Calculated properties

Task: estimate the r2SCAN on r2SCAN+rVV10 geometries result for a W atom (in F3W; bonded to 3 F, and to 2 W of the surface) of the adsorbed product of the step WF4* → WF3* + F* (earlier: WF6 dissociates at its bond to F, then the fragment gives F to the face) on bare (110)-oriented tungsten surface (coverage 0.88 per nm²) (remark: the product may have lower forms).
Answer: ground-state q_Bader(W) 1.25 e, q_Bader(W) with the core hole (hole charge included) 0.79 e and gain in QTAIM electron population of the adsorbate due to the core hole (exaggerates the charge transfer) 1.37